Calculated properties

## hydrogen interstitial (H_i) in a-In-Al-Zn-O with In:Al:Zn = 3:1:2, simulation cell of 154 atoms, sample ID 3, Fermi level at the conduction band bottom, energies vs. ½H2
r2SCAN results
remark: a learned potential made the glass; the activation energy is too high, to judge by measurements on In-Ga-Zn oxides
formation plus migration energy for long-range diffusion, from the lowest-energy site, charge state +1: 0.08 eV

## a-In-Ge-O (In:Ge = 5:1) containing an H_i defect, simulation cell of 155 atoms, sample ID 2, Fermi level at the conduction band bottom, energies vs. ½H2
HISS results
remark: a learned potential made the glass; the activation energy is too high, to judge by measurements on In-Ga-Zn oxides; corrected for the glass's own relaxation
formation plus migration energy for long-range diffusion, from the lowest-energy site, charge state +1: -0.05 eV

## interstitial H in amorphous InGaZnO4 (cooled at 270 K/ps), 168-atom sample no. 8, Fermi level at the conduction band minimum, against ½H2
HSE06 (relaxed in HSE06) results
remark: a learned potential made the glass; the activation energy is too high, to judge by measurements
formation plus migration energy for long-range diffusion, from the lowest-energy site, charge state +1: 0.11 eV

## interstitial H in amorphous In-Sn-Zn oxide (In:Sn:Zn = 4:1:1), 150-atom sample no. 6, Fermi level at the conduction band minimum, against ½H2
HSE06 results
remark: a learned potential made the glass; the activation energy is too high, to judge by measurements on In-Ga-Zn oxides
formation plus migration energy for long-range diffusion, from the lowest-energy site, charge state +1: -0.05 eV

## interstitial H in amorphous In-Ga-Zn oxide (In:Ga:Zn = 10:1:1), 177-atom sample no. 1, Fermi level at the conduction band minimum, against ½H2
DD-PBE0 results
remark: a learned potential made the glass; the activation energy is too high, to judge by measurements
formation plus migration energy for long-range diffusion, from the lowest-energy site, charge state +1: 0.11 eV

## hydrogen interstitial (H_i) in a-In-Ga-Zn-O with In:Ga:Zn = 5:1:3, simulation cell of 168 atoms, sample ID 2, Fermi level at the conduction band bottom, energies vs. ½H2
HISS results
remark: a learned potential made the glass; the activation energy is too high, to judge by measurements
formation plus migration energy for long-range diffusion, from the lowest-energy site, charge state +1: 0.39 eV

## a-In-Zn-O (In:Zn = 1:5) containing an H_i defect, simulation cell of 150 atoms, sample ID 3, Fermi level at the conduction band bottom, energies vs. ½H2
HSE06 (relaxed in HSE06) results
remark: a learned potential made the glass; the activation energy is too high, to judge by measurements
formation plus migration energy for long-range diffusion, from the lowest-energy site, charge state +1: 0.13 eV

## interstitial H in amorphous In-Hf oxide (In:Hf = 5:1), mean over samples, Fermi level at the conduction band minimum, against ½H2
r2SCAN results
remark: a learned potential made the glass; the activation energy is too high, to judge by measurements on In-Ga-Zn oxides
formation plus migration energy for long-range diffusion, from the lowest-energy site, charge state +1: 0.13 eV

## a-Sn-Zn-O (Sn:Zn = 1:2) containing an H_i defect, simulation cell of 154 atoms, sample ID 3, Fermi level at the conduction band bottom, energies vs. ½H2
DD-PBE0 results
remark: a learned potential made the glass; the activation energy is too high, to judge by measurements on In-Ga-Zn oxides
formation plus migration energy for long-range diffusion, from the lowest-energy site, charge state +1: 0.66 eV

## interstitial H in amorphous Ga-Zn oxide (Ga:Zn = 1:2), 156-atom sample no. 6, Fermi level at the conduction band minimum, against ½H2
DD-PBE0 results
remark: a learned potential made the glass; the activation energy is too high, to judge by measurements
formation plus migration energy for long-range diffusion, from the lowest-energy site, charge state +1: 1.17 eV